{"formula": "Cr2 Te6 V1", "sg": "C2/m", "xc": "r2SCAN+rVV10", "5p-projected electron count per Te site in the occupied bands": 4.3, "EF-referenced center of mass of the occupied Te 5p partial DOS [eV]": -2.65}